DFT results

| Crystal | Symmetry | System | experimental value | Functional | Remark | Result |
|---|---|---|---|---|---|---|
| wolframite-type zinc tungstate | - | Ru incorporated on the W sublattice, 1 in 4 | - | DFT (r2SCAN) | doubtful | largest spin moment on one atom 0.992 μB |
| tin germanide (SnGe11) | Pm, monoclinic | neutral Ge monovacancy (site 4 of 11), 24-atom cell, Sn-rich | - | DFT (r2SCAN) | doubtful: a label or description may not fit the structure that was computed | formation energy 1.79 eV |
| Ca3Y3AgS8 | R-3m | neutral Y vacancy, 30-atom cell | - | DFT (r2SCAN) | - | net spin moment of the cell 1 μB; largest spin moment on one atom 0.242 μB |
| sodium gallium iodide (Na3GaI4) | I4/mmm, tetragonal | neutral Na monovacancy (site 1 of 2), 32-atom cell | - | vdW-DF-C09 | doubtful: the moment doesn't fit the electron count, so bands are partly filled on this k-mesh | calculated widest gap near the Fermi level 1.963 eV; calculated gap between filled and empty levels 0.000 eV |
| intermetallic ScPt9Sn2 | P4/mmm, tetragonal | neutral Sc on the Sn site, 24-atom cell | - | DFT (PBEsol) | - | density of states within about 0.4 eV of the Fermi level 0.507 states/eV per atom |
| bowieite (rhodium(III) sulfide) | - | - | band gap = 0.8 eV (orthorhombic, thermal gap) | HISS | - | calculated smallest direct gap 1.592 eV |
| CaAlAsO | P63mc | - | - | hybrid DFT (HSE06) | - | volume 18.6 Å³ per atom |
| Ba2SiO2S2 | P21/m, monoclinic | Cl incorporated on the S sublattice (5-fold site), 1 in 8 | - | PBEsol+D3(BJ) | - | net spin moment of the cell 1 μB; largest spin moment on one atom 0.482 μB |
| sodium lithium tantalum sulfide (NaLiTa2S4) | P-3m1, trigonal | - | - | SevenNet-0 (machine-learned potential) | - | elastic constant C44 30.67 GPa; Poisson's ratio (Hill average) 0.298; longitudinal speed of sound in a polycrystal 4.483 km/s; transverse speed of sound in a polycrystal 2.404 km/s; elastic Debye temperature 310.7 K |
| NbW2MoTe8 | P3m1 | neutral Mo-on-W antisite (site 1 of 2), 36-atom cell | - | optB88-vdW | - | density of states within about 0.4 eV of the Fermi level 0.330 states/eV per atom |
| Cu2ZnSnS4 | P-42m | neutral Cu vacancy, 32-atom cell, from the pure elements | - | hybrid DFT (HSE06) | doubtful: it includes the strain energy of another functional's geometry | formation energy 1.62 eV |
| MnP-type PdSi | Pnma | Cu substituting for Pd, 1 in 16 | - | SOGGA | - | density of states within about 0.4 eV of the Fermi level 0.293 states/eV per atom |